DFT results

When orthorhombic Ta2Ni3B2 (space group Cmmm, no. 65) is calculated with r2SCAN meta-GGA, the B NQCC (absolute value) is 0.114 MHz and the highest nuclear quadrupole resonance frequency of boron is 0.061 MHz.